Simulation summary

compound  space group  case  method  remark  result
amorphous In-Ga-O with In:Ga = 3:1  -  In atom (bonded to 4 O; 3.26 Å from the defect) at an O vacancy holding two H (charge +2; as one H on metal and a hydroxyl; the missing O was bonded to 2 In and 2 Ga; nearest metals Ga at 1.8 Å, In at 2.4 Å, Ga at 2.4 Å, In at 2.4 Å and Ga at 3.4 Å)  r2SCAN  such values missed their lab check, which had only other elements; a learned potential made the glass  ¹¹⁵In quadrupolar coupling constant C_Q 158 MHz; EFG tensor asymmetry 0.89
monoclinic HfO2  P21/c  Sn on Hf's site next to W on Hf's site, charge -2, spin 1, about C1 symmetry, nucleus: O with 3 Hf at 2.08 to 2.35 Å and 1 W at 2.21 Å, 2.21 Å from the atom with the most spin  r2SCAN on HSE06 geometries  -  e²qQ/h for ¹⁷O -1.87 MHz; Voronoi spin population of the atom 0.047 electrons
V_O with 2 N substituting for 2 adjacent O, near the amorphous La$_{2}$O$_{3}$/amorphous SiO$_{2}$ interface  -  1.8 Å into the amorphous La2O3 from interface 1  TASK  one site in one model; a metastable level in HSE06; the glass itself may hold the carrier; the defect moves or rebonds away from this site; includes a wider rearrangement of the stack; the same calculation in HSE06 missed its lab check  0/-1 CTL referenced to the VBM of amorphous La$_{2}$O$_{3}$ 4.25 eV; -1/-2 CTL referenced to the VBM of amorphous La$_{2}$O$_{3}$ 4.12 eV
bixbyite In$_{2}$O$_{3}$  Ia-3  substitutional molybdenum impurity at the indium site, charge +2, spin 1/2, on the In site with 6 O at a mean 2.19 Å, about C2 symmetry, nucleus: In with 6 O at 2.17 to 2.22 Å, 5.12 Å from the atom with the most spin  HSE06  -  e²Qq/h of ¹¹⁵In -82.9 MHz; asymmetry parameter of the electric-field-gradient (EFG) tensor 0.43; Voronoi spin population of the atom 0.000 electrons
perovskite CaTiO3 with 1 In for Ti and 1 F for O in 8 formula units  -  lowest arrangement found, stress-free, space group P1, pseudocubic axes a ≤ b ≤ c  PBEsol on r2SCAN+rVV10 geometries  this method missed its lab check  optical relative permittivity parallel to a 5.67; ion-clamped dielectric constant along b 5.69; electronic (ion-clamped) permittivity along c 5.49
α-cristobalite SiO$_{2}$(101) surface with 4.9 single silanol groups per nm²  -  band of the Hf-Cl stretch of Cl bonded to Hf (the lower in wavenumber of 2 such; one mode per cell) at the reacting site after the step Ta-O-H* + HfCl4 → Ta-O-HfCl3* + HCl (earlier: TaCl5 binds at O-H and loses Cl as HCl, then H2O replaces the grafted group's Cl with OH, releasing HCl (four times)), 1.6 nm² cell  PBEsol  the product may have lower forms  mean length of the bonds involved in the stretch 2.422 Å
Ru(0001) with 0.25 ML of O in hcp hollows, (2×2)  -  band of the rock of CH3 bonded to C (mixed with the twist of CH2 bonded to C and Zn; the 3rd highest in wavenumber of 4 such; 3 modes per cell) at the reacting site after the step ZnEt2 → ZnEt* + Et*, 1.0 nm² cell  rev-vdW-DF2  not checked against measurements; the product may have lower forms  I$_{IR}$ per cell (E ⊥ surface) 1.4 km/mol
wurtzite GaN  -  substitutional phosphorus impurity at the nitrogen site neighboring a substitutional lithium impurity at the gallium site, charge -2, atom: Li with 3 N at 2.00 Å and 1 P at 2.23 Å, part of the defect  r2SCAN  -  ground-state Bader charge of Li 0.82 e
V_In near the interface of coherently strained In$_{0.5}$Ga$_{0.5}$As on InP(001)  -  5.1 Å into the In0.5Ga0.5As from interface 1, at a site bonded to 4 As  HISS  one site in one model; the defect moves or rebonds away from this site; not converged with the cell's size; the same calculation in HSE06 missed its lab check  effective correlation energy U for defect charge q = +2 -0.44 eV; effective correlation energy U for defect charge q = +1 1.05 eV; effective correlation energy U for defect charge q = 0 -0.82 eV
4H-SiC  P6$_{3}$mc  fluorine in an interstitial position neighboring antisite silicon on the carbon sublattice, on the quasi-cubic site of C, net spin 1 μB at charge +2 and 0 μB at charge +1, in a metastable form at charge +2  HSE06  one charge is never the lowest (negative U); such energies were too low in their lab check  vertical PL energy, conduction band electron captured by the defect at q = +2 2.63 eV; vertical valence-band-to-defect transition energy, initial charge +2 0.51 eV
Pd(111) (clean surface)  -  N atom (in H3N2; bonded to 2 H and N, and to Pd of the surface) of the adsorbed product of the step N2H4 → NHNH2* + H* (N2H4 dissociates at a bond to H), coverage 0.95 per nm²  r2SCAN ΔSCF on r2SCAN+rVV10 geometries  the product may have lower forms  BE(N 1s) relative to the Fermi edge with single-line experimental calibration 400.23 eV
HfO$_{2}$ film on the Si(001) substrate  -  added N atom (bonded to 2 H at 1.01 to 1.02 Å and 1 Si at 1.73 Å; 0.7 Å into the amorphous HfO2 from the interface) at a Si dangling bond (backed by two Si and one O) with added NH2 (charge 0; 0.4 Å into the amorphous HfO2 from the interface) in a stack  PBEsol ΔSCF on HSE06 geometries  atoms' shifts narrowly missed their lab check; one small model of the interface  N 1s BE (vs. Si VBM, calibrated to one measured peak) 398.07 eV